1. SiHCl$_3$(ads) → SiHCl$_2$(ads) + Cl(ads) on tetragonal WSi$_2$(112) (Si termination, Si precoverage 14.5 nm⁻²), 1.24 nm² cell: r²SCAN+rVV10//rev-vdW-DF2 (remark: the same calculation in rev-vdW-DF2 missed its lab check on clean surfaces' barriers; the surface itself rearranges; an adsorbed state may be short-lived; the search may have missed a lower arrangement of the layer; the saddle is mainly another motion than the bond's breaking) reverse activation energy relative to the separately adsorbed products 1.93 eV
2. HfZrO$_4$ (HZO) [Pc, monoclinic], silicon dopant on a hafnium site paired with an aluminum dopant on a hafnium site, polar orthorhombic phase, Hf and Zr in alternate (001) planes, charge 0, spin 1/2, about C1 symmetry, nucleus: Al with 6 O at 1.83 to 2.08 Å, part of the defect, 1.83 Å from the atom with the most spin: PBEsol on HSE06 geometries (remark: a lower, rearranged state exists) ²⁷Al quadrupolar coupling constant -7.96 MHz, ∫(ρ↑ − ρ↓) dV over the atom's Voronoi cell -0.006 electrons
3. amorphous ternary oxide containing gallium and zinc in a mole ratio of 2 to 1, O atom (neighbours Ga at 1.86 Å (which has 4 O), Ga at 1.87 Å (4 O), Zn at 1.98 Å (4 O); 2.4 Å from the defect) at an O vacancy (charge +2; the missing O was bonded to 2 Ga and 1 Zn; nearest metals Zn at 1.7 Å, Ga at 2.2 Å, Ga at 2.6 Å, Ga at 3.1 Å and Zn at 3.1 Å), 1 eV broadening, energy scale calibrated to ZnO's measured peak: r²SCAN with half a core hole (remark: not checked against measurements; a learned potential made the glass; includes a lasting rearrangement of the glass) σ$_{abs}$ at the only O K-edge peak 1.53 Mb
4. WC (tungsten carbide) [P$\bar{6}$m2, hexagonal], B bound to the C vacancy, B next to 6 W and 2 C, including the vacancy's formation, B taken from α-rhombohedral B, removed C referred to the pure element: r²SCAN+rVV10 on rescaled r²SCAN geometries (remark: not checked against measurements) solution energy E$_{sol}$ excluding zero-point energy 0.82 eV
5. hexagonal La2O3 [P-3m1], Si on La's site, net spin 1 μB at charge 0 and 0 μB at charge -1, in a metastable form at charge -1: r²SCAN (remark: one charge is never the lowest (negative U); depends on the cell's size; from an extrapolated curve; such barriers missed their lab check, and real ones can be far lower) classical electron capture barrier at charge 0 from the configuration coordinate diagram 0.10 eV, Marcus barrier height for electron trapping at the defect with charge 0 0.10 eV
6. amorphous ternary oxide containing indium and gallium in a mole ratio of 1 to 2, O atom (bonded to 2 In and 2 Ga; 3.65 Å from the defect) at interstitial H (charge +1; as a hydroxyl; nearest metals Ga at 2.3 Å, In at 2.7 Å, Ga at 3.1 Å, In at 3.3 Å and Ga at 3.3 Å): LAK on r²SCAN geometries (remark: such values missed their lab check; a learned potential made the glass) ¹⁷O QCC (C_Q) -1.42 MHz
7. Si-Si bond cleavage in SiH$_2$(SiH$_3$)-SiH$_3$ (a cluster model of silicon) by HF in aqueous solution, 6 further explicit waters, etchant at 1 mol/L, an alternative to the lowest path found, direct path with no adduct: r²SCAN-D4/SMD//B3LYP-D4 (remark: this method missed its lab check) Gibbs free energy barrier at 25 °C (largest rise from the reactants or any preceding minimum) 109.7 kJ mol⁻¹
8. SiH$_3$CH$_3$* → CH$_3$* + SiH$_3$* on the Co/Si-terminated CoSi(100) surface with 0.6 iPr-dad nm⁻² preadsorbed, 1.56 nm² cell, iPr-dad: 1,4-diisopropyl-1,4-diazabutadiene: harmonic transition-state theory on r²SCAN+rVV10//rev-vdW-DF2 (remark: the same calculation in rev-vdW-DF2 missed its lab check on clean surfaces' barriers; the energy of spin polarization is rev-vdW-DF2's; the barrier may be too high, as the path starts above the reactants' lowest state; the slab's lower magnetic state isn't used) log10 of the reverse rate coefficient in s⁻¹ per surface site at 300 °C, for unit coverages of the reacting species -2.5
9. P21/c Hf$_{0.25}$Zr$_{0.75}$O$_2$ with 6.25% of the cations replaced by La, charge-balanced by O vacancies at 1.56% site concentration, stress-free, one quasi-random Zr23Hf7La2O63 cell: GGA-PBEsol (remark: not checked against measurements) mean electronic dielectric constant 5.20
10. Mo(110), with half a layer of O in threefold hollows (2×1), band of the bend of OH bonded to three Mo (the higher in wavenumber of 2 such; one mode per cell) at the reacting site after the step H2O → OH* + H* (H2O dissociates at a bond to H), 1.1 nm² cell: rev-vdW-DF2 (remark: such values missed their lab check in r2SCAN+rVV10; the product may have lower forms) harmonic vibrational wavenumber ν̃ 658 cm⁻¹
11. MgZnO$_2$ (Pmc21) with Sn replacing 12.5% of the Mg atoms, i.e. 2.6×10²¹ Sn atoms per cm³, ordered alloy, periodic array of neutral dopants, at the undoped r2SCAN lattice, no spin-orbit coupling: LAK on r²SCAN geometries (remark: not checked against measurements; the host is distorted throughout the cell) doping-induced shift of the lowest sublevel of the split valence band edge -0.266 eV, spectral weight of the lowest sublevel of the split valence band edge 39 %, doping-induced shift of the second-lowest VBM-derived level 0.119 eV, spectral weight (SW) of the second lowest of the levels split from the top of the valence band 42 %
12. short-circuited VN(001)/wurtzite Al$_{0.67}$Sc$_{0.33}$N(0001)/VN(001) capacitor, 8 cation planes thick, ordered alloy with zigzag chains of the rarer cation, rock-salt VN strained to fit the film, abrupt single-domain model, at the interface that the polarization points away from: r²SCAN+rVV10 (remark: not checked against measurements) number of contacts from film N to electrode V, normalized by interface area 9.6 per nm², shortest N(film)–V(electrode) distance 1.92 Å, average N–V contact length (N in the film, V in the electrode) 2.11 Å, number of contacts from film Sc to electrode N, normalized by interface area 3.6 per nm², shortest Sc(film)–N(electrode) distance 2.34 Å, average Sc–N contact length (Sc in the film, N in the electrode) 2.41 Å